DFT results

Calculations on the recoil ejection of Si(OH)2 from the surface of amorphous SiO2 with 2.1 OSiMe3 and 2.1 OH per nm² (kick along the outward normal to the group Si(OH)2 as a whole, which has 2 Si-O bonds to the surface and whose Si lies 4.83 Å below the highest atom, 1.45 nm² cell at 0 K) with r²SCAN molecular dynamics (remark: not checked against measurements; a learned potential made the glass) yield an estimated final outward KE of escaped SiO(OH)2 following a recoil of 18.39 eV of 1.39 eV and an estimated final outward KE of escaped SiO(OH)2 following a recoil of 19.4 eV of 2.32 eV.